Calculated properties

Ba3LaCuAs4 (P21/c) / r²SCAN / cell volume per atom: 32 Å3/atom
GeRu2O6 (P4_2/mnm) / r²SCAN / cell volume per atom: 10 Å3/atom